Calculated properties

Compound, Symmetry, System, Functional, Remark, M_tot per cell [μ_B]
Ga₂SeS, P6̄m2, "Ga-site Hg (HgGa) (site 2 of 4), site fraction 1/24", HSE12, doubtful, 1